First-principles data

| formula | symmetry | system | method | remark | result |
|---|---|---|---|---|---|
| isolated Bi atom on defective free-standing ML 1T-SnS<sub>2</sub> (one V_S, upper S sublayer) | - | - | HSE06+rVV10 on r2SCAN+rVV10 geometries | not checked against measurements; may not be converged; from below, a trap on the path costs more to leave | through-sheet diffusion barrier from above, starting at the landing site 2.35 eV; out-of-plane diffusion barrier across the sheet from the bottom side, from the landing site 1.62 eV |
| amorphous Al2O3 with 7.2 OH per nm² | - | reaction Mo(CO)6 → Mo(CO)5* + CO at a full inhibitor layer of benzotriazole (bound by benzotriazole + OH* → C6H4N3* + H2O; 3.6 per nm²), 1.11 nm² cell, gas at 10 Pa | transition-state theory on r2SCAN+rVV10 | not checked against measurements; from a constrained structure, not a true saddle; one patch of a glass that a learned potential made; the final products' energy is unknown; the slab has a lower form; with estimated vibrations | log10(r<sub>net</sub> / s⁻¹) per site at 150 °C, competing reactions neglected -63.4; log10(r<sub>net</sub> / s⁻¹) per site at 250 °C, competing reactions neglected -51.4; log10(r<sub>net</sub> / s⁻¹) per site at 350 °C, competing reactions neglected -43.2 |
| CH<sub>2</sub>CHCHC_ads → CHCHCHC_ads + H_ads on silicon-terminated CoSi<sub>2</sub>(111) | - | - | harmonic transition-state theory on RPBE//rev-vdW-DF2 | - | log10 of the forward rate constant in s⁻¹ at 200 °C 7.3; log10 of the forward rate constant in s⁻¹ at 300 °C 8.3; log10 of the forward rate constant in s⁻¹ at 400 °C 9.0; 300 °C reverse rate constant per site at unit coverages, log10(k/s⁻¹) 7.7 |
| otherwise hydrogen-covered silicon (110) face | - | band of the bend of SiH bonded to three Si (2 modes per cell) at the reacting site after the step Si2H6(g) → Si2H5* + H* (at two bonded surface atoms (bare Si and bare Si)), 1.3 nm² cell | DFT (PBEsol) | not checked against measurements; the product may have lower forms | integrated IR absorption intensity per cell, polarised along the surface normal 1.1 km/mol |
| shorted BaTiO<sub>3</sub>-based FeCAP (P4mm phase, (001) orientation) with Ag(001) electrodes | - | 17 cation planes thick, ending in BaO, fcc Ag strained to fit the film, abrupt single-domain model | r2SCAN+rVV10 | not checked against measurements | polarisation along the film normal at mid-thickness as a proportion of its bulk value 67 % |
| the gas-phase reaction TeH(vinyl) → Te + C2H4 | - | - | transition-state theory on ωB97M(2)//PBE0-D3(BJ) | not checked against measurements; the products need a change of spin | log10 of the high-pressure-limit rate constant in s⁻¹ at 200 °C -2.3; log10 of the high-pressure-limit rate constant in s⁻¹ at 300 °C 0.4; log10 of the high-pressure-limit rate constant in s⁻¹ at 400 °C 2.2 |
| EtOH adsorbed on α-cristobalite SiO2(101) with 4.9 Si-CH3 per nm² | - | coverage 0.61 per nm², intact | RPA@PBEsol//r2SCAN+rVV10 | not checked against measurements | E<sub>ad</sub> (negative values indicate attraction to the surface) -0.29 eV |
| free-standing (001) slab of polar orthorhombic (Pca21) HfO<sub>2</sub> with 6 cation layers | - | polar axis c, 1×2 cell, with 2 × (OH⁻ added on the positive face and H⁺ added on the negative face), doped with 1 Ti for Hf per 52 Å² cell, dopants in the middle layers | r2SCAN+rVV10 | not checked against measurements | solution energy with chemical potentials set by rutile TiO<sub>2</sub> and m-HfO<sub>2</sub> 0.230 eV per Ti |
| indium gallium zinc oxide | No. 10 | Ga-site vacancy, Ga and Zn ordered in rows, charge 0, spin 1/2, about C1 symmetry, nucleus: In with 6 O at 2.15 to 2.22 Å, 3.88 Å from the atom with the most spin | r2SCAN on HSE06 geometries | the state is in doubt | ¹¹⁵In nuclear quadrupole coupling constant 182 MHz; spin density integrated over the atom's Voronoi cell 0.000 electrons |
| SiIN(C(CH<sub>3</sub>)(NCH(CH<sub>3</sub>)<sub>2</sub>))(CH(CH<sub>3</sub>)<sub>2</sub>)* → iPr-amd* + SiI* on the Ni-terminated δ-Ni<sub>2</sub>Si(100) surface (axes b < a < c) | - | iPr-amd: N,N'-diisopropylacetamidinate | r2SCAN+rVV10//rev-vdW-DF2 | the same calculation in rev-vdW-DF2 missed its lab check; the surface itself rearranges; the barrier may be too low, as DFT didn't follow the whole path | reaction barrier measured from the adsorbed reactant 0.86 eV |
| an isolated pair of neutral S and Se atoms | - | lowest electronic state found, relative to the separate atoms | scalar-relativistic Hartree-Fock | not checked against measurements | interaction energy ΔE<sub>int</sub> at 0.5 Å 1095.5 eV; interaction energy ΔE<sub>int</sub> at 0.6 Å 605.4 eV; interaction energy ΔE<sub>int</sub> at 0.7 Å 356.7 eV; interaction energy ΔE<sub>int</sub> at 0.8 Å 225.2 eV; interaction energy ΔE<sub>int</sub> at 0.9 Å 148.5 eV; interaction energy ΔE<sub>int</sub> at 1 Å 99.21 eV |
| elementary step HN(CH<sub>3</sub>)<sub>2</sub>* + * → N(CH<sub>3</sub>)<sub>2</sub>* + H* on Cu(111) | - | - | rev-vdW-DF2 | this method missed its lab check | reaction barrier measured from the adsorbed reactant 1.60 eV; E<sub>a</sub>,app (from the gas-phase reactant) 0.72 eV |
| CNH<sub>2</sub>_ads → CNH_ads + H_ads on silicon-terminated NiSi<sub>2</sub>(111) | - | - | harmonic transition-state theory on r2SCAN+rVV10//rev-vdW-DF2 | the same calculation in rev-vdW-DF2 missed its lab check on barriers | log10 of the forward rate constant in s⁻¹ at 200 °C 6.6; log10 of the forward rate constant in s⁻¹ at 300 °C 7.7; log10 of the forward rate constant in s⁻¹ at 400 °C 8.5; 300 °C reverse rate constant per site at unit coverages, log10(k/s⁻¹) 4.3 |
| gaseous AlCl2(OEt) | - | name: dichloro(ethoxo)aluminium | binary-encounter-Bethe (BEB) theory on Hartree-Fock orbitals with an ωB97M-V threshold | not checked against measurements | maximum total ionisation cross section by electron impact 15.2 Å²; electron kinetic energy at the ionisation cross-section peak (E<sub>peak</sub>) 75 eV |
| bare (110)-oriented molybdenum surface | - | ordered monolayer of the amine C6H7N (R-NH2 → RNH2*, R = phenyl), 4.09 molecules per nm², 2 per cell | r2SCAN+rVV10 on rev-vdW-DF2 geometries | this kind of calculation missed its lab check; such changes were mostly too negative | overlayer-induced change in work function ΔW -1.96 eV |
| monoclinic hafnium(IV) oxide | No. 14 | Se-for-O substitution, on the O site with 3 Hf neighbours at a mean 2.08 Å, net spin 1 μB at charge +1 and 0 μB at charge 0 | HISS | it has rearranged away from the named sites; one charge is never the lowest (negative U); such values missed their lab check | PL FWHM (0 K, electron capture, initial charge +1) 0.57 eV |
| YPd | No. 63 | - | RPBE | not checked against measurements | specific Sharvin conductance, (111) plane 0.645 ×10¹⁵ S/m²; ballistic conductance per area, mean over all planes 0.583 ×10¹⁵ S/m² |
| gas-phase dissociative electron attachment e⁻ + TiMeF2 → TiMeF⁻ + F | - | - | r2SCAN-D4//ωB97X-D3(BJ) | not checked against measurements | thermochemical threshold at 0 K 5.91 eV |
| CuAl2 | I4/mcm | C-O pair (interstitial C and interstitial O), θ phase structure, 96-site supercell | PBEsol on rescaled r2SCAN geometries | not checked against measurements; only an order of magnitude, with no vibrational entropy | log₁₀ K<sub>eq</sub> for the pairing reaction X + Y ⇌ XY at 100 °C (dilute limit, concentrations normalized per host atom) 2.9; log₁₀ K<sub>eq</sub> for the pairing reaction X + Y ⇌ XY at 400 °C (dilute limit, concentrations normalized per host atom) 2.1 |
| AlCl3 adsorbed on graphite(0001) | - | coverage 0.77 per nm², intact | r2SCAN+rVV10 | not checked against measurements; counts from the monomer, though the vapour can be largely dimers | E<sub>ad</sub> (negative values indicate attraction to the surface) -0.57 eV |
| Rh(C<sub>2</sub>H<sub>5</sub>)(CO)<sub>2</sub>* dissociation into Rh(CO)<sub>2</sub>* and C<sub>2</sub>H<sub>5</sub>* on Rh(111) | - | - | harmonic transition-state theory on RPBE//rev-vdW-DF2 | - | log10 of the forward rate constant in s⁻¹ at 200 °C 5.7; log10 of the forward rate constant in s⁻¹ at 300 °C 6.9; log10 of the forward rate constant in s⁻¹ at 400 °C 7.7; 300 °C reverse rate constant per site at unit coverages, log10(k/s⁻¹) 7.7 |
| non-crystalline Ga<sub>2</sub>O<sub>3</sub> | - | O atom (bonded to 3 Ga; 2.31 Å from the defect) at interstitial H (charge -1; as H on metal; nearest metals Ga at 1.6 Å, Ga at 1.9 Å, Ga at 2.8 Å, Ga at 2.9 Å and Ga at 2.9 Å) | LAK on r2SCAN geometries | such values missed their lab check; a learned potential made the glass; usually not the lowest form at this charge | nuclear quadrupole coupling constant C_Q of ¹⁷O 4.36 MHz |
| iodine–mercury neutral-atom pair in isolation | - | lowest electronic state found, the interaction energy over the bare nuclei's repulsion | scalar-relativistic r2SCAN | not checked against measurements | screening function of the repulsive pair potential at 1.5 Å 0.00103; screening function of the repulsive pair potential at 1.6 Å 0.000726; screening function of the repulsive pair potential at 1.8 Å 0.000342; screening function of the repulsive pair potential at 2 Å 0.000141; screening function of the repulsive pair potential at 2.2 Å 3.79e-05; screening function of the repulsive pair potential at 2.4 Å -1.11e-05 |
| gas-phase ion-pair formation e⁻ + Ru(chd)(CO)2 → Ru(CO)2⁻ + chd⁺ + e⁻ | - | chd: 1,3-cyclohexadiene | B2GP-PLYP-D3(BJ)//ωB97X-D3(BJ) | not checked against measurements | thermochemical threshold at 0 K 9.54 eV |
| gaseous TeMe(NCO) | - | name: (isocyanato)(methyl)tellurium | ωB97X-D3(BJ) | - | ZPVE 1.363 eV; harmonic frequency of the softest vibrational mode 24 cm^-1; harmonic wavenumber of the highest-frequency mode 3208 cm^-1 |
| Σ99 (771)[1-10] symmetric tilt grain boundary in fcc Al | - | - | PBEsol + Landauer transport | the same calculation in r2SCAN missed its lab check | RA 0.232 fΩ m²; average electron reflection coefficient 25.2 %; areal Landauer conductance 1.086 ×10¹⁵ S/m² |
| F on O's site in amorphous Ga-Zn oxide (Ga:Zn = 1:2) | - | at an O site originally bonded to Ga at 1.86 Å, Ga at 1.87 Å, Zn at 2.00 Å | HISS | a learned potential made the glass; not checked against measurements; one site in one model | V_O filling energy per ½F<sub>2</sub> (charge 0 vacant, +1 occupied, ε<sub>F</sub> at the CBM, negative if energy is released) -3.82 eV; V_O filling energy per ½F<sub>2</sub> (charge +2 vacant, +1 occupied, ε<sub>F</sub> at the CBM, negative if energy is released) -5.16 eV |
| GeH<sub>4</sub> adsorbed on germanium (100)-(2×1) terminated with one Cl per dimer atom | - | coverage 0.78 per nm², intact | RPBE-D3//r2SCAN+rVV10 | not checked against measurements | E<sub>ad</sub> (negative values indicate attraction to the surface) -0.14 eV |
| beryllium–magnesium neutral-atom pair in isolation | - | lowest electronic state found, relative to the separate atoms | scalar-relativistic ωB97M-V | not checked against measurements | interaction energy ΔE<sub>int</sub> at 2 Å 1.744 eV; interaction energy ΔE<sub>int</sub> at 2.2 Å 0.925 eV; interaction energy ΔE<sub>int</sub> at 2.4 Å 0.468 eV; interaction energy ΔE<sub>int</sub> at 2.6 Å 0.218 eV |
| amorphous In-Zn oxide (In:Zn = 2:1) | - | In atom (with a share of the trapped electrons; neighbours O at 2.14, 2.23, 2.23, 2.26 and 2.48 Å; nearest metal Zn at 3.07 Å; 3.73 Å from the defect) at interstitial H (charge -1; as a hydroxyl; nearest metals Zn at 2.6 Å, In at 2.7 Å, In at 2.8 Å, Zn at 2.9 Å and In at 3.1 Å) | r2SCAN meta-GGA | a learned potential made the glass; it may ionize in a larger cell; metals trap two of the electrons, and in HSE06 such forms are almost never as stable as charge +1 | s-electron gain inside the atomic sphere vs. the same atom with no defect 0.05 |
| gas-phase dissociative electron attachment e⁻ + SnMeCl2 → SnCl2⁻ + CH3 | - | - | B2GP-PLYP-D3(BJ)//ωB97X-D3(BJ) | not checked against measurements | thermochemical threshold at 0 K -0.70 eV |
| gallium mononitride | No. 186 | aluminum on a gallium site at an I2-type (0001) stacking fault, charge 0 | HSE06 on r2SCAN geometries | not checked against measurements | segregation energy at the site closest to the fault plane (negative = bound) 0.017 eV; minimum segregation energy among sites near the fault, negative if attractive 0.001 eV |